First-principles data

1. T2-phase sodium niobate, (1 0 1)-oriented surface: r²SCAN surface energy 0.97 J/m2
2. rhombohedral Lu4O9Sr3 in R32, (10-17)-oriented surface: r²SCAN surface energy 1.18 J/m2